Q: What does PBE give for Ga4PAsSb2 [P1] (+1.5% uniaxial strain parallel to [100])?
A: The strain energy is 1.556 meV atom⁻¹ and the uniaxial tensile stress (negative in compression) is 1.334 GPa.